[LAK ΔSCF on r²SCAN geometries] TiN(001)/amorphous SiO2/TiN(001) with an excess of 1.7 O atoms nm⁻², Si atom (bonded to 2 O at 1.63 to 1.71 Å, 1 N at 1.76 Å and 1 Si at 2.56 Å; 1.4 Å from the defect's centre; 2.0 Å into the amorphous SiO2 from the electrode's outer plane) at an O vacancy (2.0 Å into the amorphous SiO2 from the electrode's outer plane) in a stack (remark: atoms' shifts narrowly missed their lab check; one small model of the interface; the oxide's binding energies are probably too high): Fermi-level-referenced Si 2p binding energy (calibrated with one measured line) = 102.59 eV